Simulation summary

Q: What does r2SCAN give for polar orthorhombic (Pca21) HfO2 with La on 6.25% of the cation sites and Nb on 6.25% of the cation sites ((001) film at -2% biaxial strain, one quasi-random Hf28La2Nb2O64 cell) (remark: not checked against measurements)?
A: The ⟨ε^S⟩, static relative permittivity is 22.5, the static dielectric constant normal to the film at fixed strain is 23.9, the mean high-frequency relative permittivity is 4.84, the ε11^S (static, a = long axis) is 19.8, the b-axis static k value at fixed strain is 23.9 and the εcc(0) at fixed strain, c being the polar axis is 23.9.

Task: estimate the HSE06 on r2SCAN geometries result for an O atom (bonded to 1 Ga and 3 Zn; to 1 Ga and 2 Zn without the defect; 3.36 Å from the defect) at interstitial H (charge -1; as a hydroxyl; nearest metals Ga at 2.3 Å, Zn at 2.3 Å, Zn at 2.4 Å, Zn at 2.6 Å and Zn at 2.7 Å) in amorphous Ga-Zn-O with Ga:Zn = 1:2 (remark: such values missed their lab check; a learned potential made the glass; metals trap two of the electrons, and in HSE06 such forms are almost never as stable as charge +1; includes a lasting rearrangement of the glass).
Answer: nuclear quadrupole coupling constant C_Q of ¹⁷O -4.87 MHz

Task: estimate the r2SCAN result for an O atom (bonded to 2 In and 1 Ga; 2.90 Å from the defect) at interstitial H (charge -1; as a hydroxyl; nearest metals Ga at 2.4 Å, In at 2.7 Å, In at 2.8 Å, Ga at 3.1 Å and Zn at 3.4 Å) in non-crystalline In–Ga–Zn oxide with [In]:[Ga]:[Zn] = 1:3:2 (remark: not checked against measurements; a learned potential made the glass; metals trap two of the electrons, and in HSE06 such forms are almost never as stable as charge +1; without the cell's charged background, about 0.2 eV higher per unit of positive charge; with the core hole its sign may differ).
Answer: initial-state O 1s core-level shift (CLS) from the mean O binding energy in the defect-free film -0.32 eV and ΔEB(O 1s, initial state) with respect to the same site in the defect-free cell 0.04 eV

Q: What does PBE0-D3(BJ)/SMD//B3LYP-D4 with 12 explicit outer waters give for the inner-sphere complexation of [Mn(H2O)6]²⁺ with F⁻ in water to give [MnF(H2O)5]⁺ and H2O (remark: the same calculation in ωB97M-V/SMD missed its lab check; the method's mean absolute error on like measurements is 2.2 log units)?
A: The log K for binding at 25 °C is 1.8.

Q: What does r2SCAN give for the O_C–O_C center in 4H-silicon carbide (4H structure, charge state +2, at the carbon site coordinated by 4 silicon atoms at 1.88 to 1.90 Å) (remark: such values missed their lab check; the frozen core may make Si's shifts 10 to 20% too large)?
A: The initial-state shift in Si 2p core-electron binding energy (ΔCEBE) from its perfect-crystal value, for a single atom 2.0 Å from the defect center is 1.41 eV, the initial-state shift in Si 2p core-electron binding energy (ΔCEBE) from its perfect-crystal value, for a single atom 2.1 Å from the defect center is 1.65 eV, the initial-state shift in Si 2p core-electron binding energy (ΔCEBE) from its perfect-crystal value, for a single atom 2.2 Å from the defect center is 1.70 eV, the initial-state Si 2p core-level binding-energy shift relative to the perfect crystal (single atom 2.6 Å from the defect center, lower value of the 2 inequivalent sites at that distance) is 1.56 eV, the Si 2p BE shift vs. defect-free bulk in the initial-state approximation (single atom 2.6 Å from the defect centre, higher-valued of 2 environments at this distance) is 1.66 eV and the initial-state shift in Si 2p core-electron binding energy (ΔCEBE) from its perfect-crystal value, for a single atom 3.1 Å from the defect center is 1.58 eV.

Task: estimate the PBE0-D3(BJ) on r2SCAN+rVV10 geometries result for the reaction Hf-O + NH3 → Hf-NH2 + H-O of one molecule with one Hf-O bond in HfSiO4 in non-crystalline form (for one 1.93 Å Hf–O bond chosen for its low-energy transition state, attacked Hf coordinated by 6 O, leaving O by 2 Hf, Hf–O–Hf angle 144°) (remark: a learned potential made the glass).
Answer: calculated zone-centre energy gap of the cell prior to the molecule's arrival 6.71 eV and calculated Γ-point band gap of the supercell in the pre-reaction complex 6.59 eV

Q: What does r2SCAN give for 3C-SiC (space group F-43m) doped with 3.0×10²¹ cm⁻³ Te occupying 6.25% of the Si sites (periodically repeated neutral dopants, lattice constants fixed at the undoped r2SCAN values, no SOC) (remark: not checked against measurements)?
A: The zone-folding-corrected Fermi velocity ratio vF(doped)/vF(undoped band) is 0.95, the spectral weight retained by the unfolded band at EF is 93 %, the contribution of tellurium orbitals to the band on the Fermi surface (FS) is 22 % and the site-projected band weight at the Fermi surface (replaced atom, before doping) is 4.9 %.

Task: estimate the DLPNO-CCSD(T)/CBS//B3LYP-D4 plus ωB97M-V/SMD solvation result for the aqueous wet-etch step in which two HF together break the Si-O bond of the SiO2 model SiF3-OSiH3 (reactants plus 3 explicit H2O, preformed etchant complex conc. 1 M, associative mechanism) (remark: this method missed its lab check).
Answer: G(reactant complex) − G(separated reactants) at 25 °C 28.7 kJ/mol, Gibbs free energy difference ΔG at 25 °C of transition state 1 (Si-F formation accompanied by H transfer) with respect to the sum of the isolated reactants 36.5 kJ/mol, G(first intermediate, adduct) − G(separated reactants) at 25 °C 18.1 kJ/mol, Gibbs free energy change from the free reactants to the second transition state (formation of the Si–F bond and 2 hydrogen transfers) at 25 °C 42.3 kJ/mol, ΔG of the second intermediate vs. separated reactants (adduct, 25 °C) 4.3 kJ/mol and G(TS3, Si-O breaking + H transfer) − G(separated reactants) at 25 °C 20.8 kJ/mol

Task: estimate the r2SCAN on r2SCAN+rVV10 geometries result for an O atom (bonded to H and C; donating an H bond to O) of intact adsorbed acetylacetone (enol) on bare Co(0001) (coverage 1.19 per nm²).
Answer: ground-state Bader charge of O -1.19 e, final-state Bader charge of O, including the core-hole charge -0.78 e and adsorbate's uptake of Bader electrons in response to core ionisation (overstates the charge transfer) 0.72

Q: What does r2SCAN give for a Ga dangling bond (backed by three N) with added O near the interface of SiO2 on the polar faces of GaN (0.6 Å into the GaN from interface 1, the Ga face, (0001), of GaN against SiO2) (remark: one site in one model; the site was built around H, so may be tight; a lower structure may be missing; the passivant also bonds to other atoms; not checked against measurements)?
A: The ΔE(passivation) with O2 molecules as the source or sink of atoms, for εF at midgap in GaN (negative values exothermic) is -1.26 eV and the passivation reaction energy (negative if exothermic) from H2O, releasing H2 (Fermi level at mid-gap of GaN) is 1.22 eV.

Task: estimate the HSE06 on r2SCAN+rVV10 geometries result for lanthanum–gallium co-doped tetragonal ZrO2 (P42/nmc), on 6.25% and 6.25% of cation sites respectively, with 3.12% of O sites vacant as compensation (zero external stress, random alloy modelled by one Zr28La2Ga2O62 SQS) (remark: not checked against measurements; the polar phase is strongly distorted).
Answer: highest occupied energy level vs. that of the polar Pca2_1 polymorph, aligned on the anions -0.16 eV and anion-aligned conduction band edge, with the polar Pca21 phase's conduction band edge as zero 0.28 eV

Task: estimate the CCSD(T)//ωB97X-D3(BJ) result for the reaction IrH(CO)3(g) + e⁻ → IrH(CO)2⁻(g) + CO⁺(g) + e⁻ (remark: not checked against measurements).
Answer: thermochemical reaction threshold ΔE(0 K) 14.19 eV